First-principles data

an extra Sb atom in amorphous sp²-bonded BN, charge 0, mean over cells | r2SCAN (remark: the glass is a bond-switching model) | Bader charge of Sb (at the transition state of migration) 0.48 e | net spin moment (at the transition state of migration) 1 μB | distance from Sb to its nearest atom (at the transition state of migration) 2.24 Å | strain energy of the glass (at the transition state of migration) 0.15 eV
Sb atom inserted into amorphous AlN, q = -1, average of the lowest-energy sites of the cells | r2SCAN (remark: a learned potential made the glass) | Bader charge of Sb -0.91 e | net spin moment 0.0 μB
RhSi in Pnma, Sb on Rh's site | r2SCAN | Bader charge of Sb 0.23 e | magnetic moment of Sb 0 μB | relaxation volume 12.8 Å³ | shortest Sb-Si distance 2.64 Å | shortest Sb-Rh distance 2.82 Å